crystal  symmetry  theory  result  experiment
RbIBr2  I4/mcm  r2SCAN+rVV10  density 3.93 g cm⁻³; decomposition energy (negative if stable) 79 meV per atom; cohesion energy 2.32 eV atom⁻¹  RbIBr2 (orthorhombic, Pnma): density 3.84 g/cm³
Li2PdSn  F-43m  r2SCAN  density 6.21 g cm⁻³; decomposition energy (negative if stable) -28 meV per atom; N(E_F) 0.33 per eV per atom  -